LaNb₂O₈Sc [Cm] was studied in SevenNet-l3i5 (machine-learned potential), where its E_f equals -2.96 eV/atom.
Al₃NSb₂ [P3m1] was studied in PET-OMAD-S (machine-learned potential), where its volume equals 21.9 Å³ per atom.
L21 Co₂GeMn was studied in PET-OMat-S (machine-learned potential), where its volume equals 11.8 Å³ per atom.
A neutral vacant Si site (site 7 of 7) in C₃Ge₂Si₇ [Cm] (36 atoms per supercell) was studied in PBE (remark: doubtful), where its total magnetization of the cell equals 0.456 Bohr magnetons and its largest on-site spin moment equals 0.083 Bohr magnetons.
Substitutional La on the Mg site (site 2 of 2) in CdMg₂O₆Zn₃ [Cm] (site fraction 1/6) was studied in r2SCAN, where its lattice constant a equals 12.26 Å, its b lattice parameter equals 3.352 Å, its lattice parameter c equals 7.859 Å, its mean dopant–neighbour distance over the 4 closest atoms equals 2.269 Å and its relative change in volume per atom equals 4.442 %.
AgLi₂Sn₂ [I4₁/amd] was studied in PBEsol, where its E_f equals -0.35 eV/atom.
Ge₂Si₄W₃ [C2/m] was studied in PET-MAD-S 1.6 (machine-learned potential), where its lowest ω_opt(Γ) (< 0 if imaginary) equals 151.1 1/cm.
Within PBE, substitutional As on the Se site (site 3 of 4) in MgSSe₄Zn₄ [Cm] (site fraction 1/12) (remark: doubtful) is found to have a total magnetization of the cell of 0.998 Bohr magnetons.